Mg3Zn2Se5 (magnesium zinc selenide) (No. 119) was studied in r2SCAN meta-GGA, where its E_form equals -1.20 eV atom⁻¹.